Formula & Symmetry & Case & Method & Remark & Substitution energy [eV] \\
\hline
Zr3VTe8 & R-3m & As substituting for Te (next to 1 V and 2 Zr), 1 in 16 & r2SCAN+D3(BJ) & doubtful: it includes the strain energy of another functional's geometry & 1.02 \\
C54-Si$_{2}$Ti & - & palladium at the silicon position, on 1 of 24 sublattice sites & PBEsol & - & 1.25 \\
Cu$_{5}$S$_{7}$Si$_{2}$ & P1 & cadmium at the copper position (site 3 of 3), on 1 of 10 sublattice sites & MS-PBEl & doubtful: it includes the strain energy of another functional's geometry & -0.49 \\
GaSiSr & I4$_{1}$md & barium at the strontium position, on 1 of 10 sublattice sites & HSE06 & - & 0.17 \\
scheelite-type BaO$_{4}$W & I4$_{1}$/a & titanium at the tungsten position, on 1 of 8 sublattice sites & OFR2 & doubtful: it includes the strain energy of another functional's geometry & 2.66 \\
RbHS & R3m & Cs substituting for Rb, 1 in 12 & r2SCAN & - & 0.00 \\
GeSi & P$\bar{4}$m2 & arsenic at the germanium position (next to 4 Si), on 1 of 32 sublattice sites & PET-MAD-S 1.6 (machine-learned potential) & - & 0.18 \\
AlGa$_{7}$Se$_{4}$Te$_{4}$ & P3m1 & lead at the gallium position (site 5 of 7), on 1 of 21 sublattice sites & LDA & doubtful: it includes the strain energy of another functional's geometry & 1.44 \\
Ni$_{2}$Si & P$\bar{6}$2m & arsenic at the silicon position (11-fold site), on 1 of 9 sublattice sites & PET-OMAD-S (machine-learned potential) & - & 1.10 \\
CuPd$_{3}$Sb$_{4}$Sr$_{2}$ & P$\bar{4}$m2 & tin at the antimony position (site 3 of 3), on 1 of 16 sublattice sites & r2SCAN+SOC & doubtful: it includes the strain energy of another functional's geometry & 0.47 \\
ThSi2-type Si$_{2}$Y & I4$_{1}$/amd & platinum at the silicon position, on 1 of 20 sublattice sites & LDA & doubtful: it includes the strain energy of another functional's geometry & -2.74 \\
Al$_{2}$Cu$_{2}$Zn & P2/c & magnesium at the zinc position, on 1 of 6 sublattice sites & r2SCAN+D3(BJ) & doubtful: it includes the strain energy of another functional's geometry & 0.16 \\
HfZrS3Te & P-3m1 & Br substituting for S (site 3 of 3), 1 in 18 & r2SCAN & doubtful: it includes the strain energy of another functional's geometry & 0.35 \\
BaIn2Ir4Sn4 & I-42m & As substituting for Sn, 1 in 12 & HSE06 & doubtful: it includes the strain energy of another functional's geometry & 0.02 \\
stannite Cu2HgGeS4 & I-42m & Pb substituting for Cu, 1 in 8 & N12 & doubtful: it includes the strain energy of another functional's geometry & 1.64 \\
PdHgRh2O6 & Cmmm & Cl substituting for O (2-fold site), 1 in 18 & PBEsol & - & 1.51 \\
LaCoNi & P-6m2 & Zn substituting for Co, 1 in 8 & MACE-MPA-0 (machine-learned potential) & - & -0.64 \\
Co$_{2}$Y$_{6}$Zn & Immm & hafnium at the yttrium position (13-fold site), on 1 of 24 sublattice sites & PBEsol & - & 0.26 \\
CsMnF4 & P4/n & Zn substituting for Mn, 1 in 4 & HSE06 & - & 2.52 \\
chalcopyrite CuAlSe2 & I-42d & In substituting for Cu, 1 in 10 & PBEsol+D3(BJ) & doubtful: it includes the strain energy of another functional's geometry & 1.33 \\
NiCo2S4 & I41/amd & Sb substituting for Ni, 1 in 4 & LDA & doubtful: it includes the strain energy of another functional's geometry & 2.60 \\
BiInO$_{4}$ & P2/c & gallium at the indium position, on 1 of 4 sublattice sites & PBEsol & - & -0.30 \\
Ag$_{2}$O$_{3}$ & Fdd2 & scandium at the silver position, on 1 of 12 sublattice sites & HSE06 & - & -9.37 \\
NiAs-type PtSn & P63/mmc & Fe substituting for Pt, 1 in 16 & r2SCAN+rVV10 & doubtful: it includes the strain energy of another functional's geometry & 1.56 \\
Cu$_{2}$InPd & P4/mmm & platinum at the copper position, on 1 of 16 sublattice sites & GAM & - & -0.67 \\
S$_{4}$Sn$_{3}$Te$_{4}$Ti & Cm & iodine at the tellurium position (site 1 of 3), on 1 of 8 sublattice sites & PBEsol & - & -0.85 \\
AsMg$_{2}$P$_{3}$Si$_{2}$ & C2 & antimony at the phosphorus position (site 2 of 2), on 1 of 12 sublattice sites & LDA & doubtful: it includes the strain energy of another functional's geometry & 1.09 \\
In$_{6}$S$_{5}$Se$_{3}$ & R3m & lead at the indium position (next to 4 S), on 1 of 12 sublattice sites & r2SCAN & - & -0.24 \\
lautite (AsCuS) & - & tin at the arsenic position, on 1 of 16 sublattice sites & r2SCAN & - & -0.09 \\
thortveitite (O$_{7}$Sc$_{2}$Si$_{2}$) & C2/m & zinc at the silicon position, on 1 of 8 sublattice sites & BEEF-vdW & doubtful: it includes the strain energy of another functional's geometry & 8.66 \\
D022 Al$_{3}$Nb & I4/mmm & rhodium at the aluminum position (site 2 of 2), on 1 of 27 sublattice sites & PET-OMAD-S (machine-learned potential) & - & -0.42 \\
HgZn3Se4 & P3m1 & Li substituting for Hg, 1 in 4 & r2SCAN & - & -1.47 \\